Calculated properties

free-standing (001) slab of polar orthorhombic (Pca21) HfO₂ with 6 cation layers, polar axis c, 1×2 cell, with 2 × (OH⁻ added on the positive face and H⁺ added on the negative face), doped with 2 N for O and 1 O vacancy per 52 Å² cell, dopants in the outermost cation layer at the polarization's negative face
functional: PBEsol on r2SCAN+rVV10 geometries
remark: not checked against measurements
dopant solution energy referenced to NH₃ (taken up) and H₂O (released): 1.766 eV per N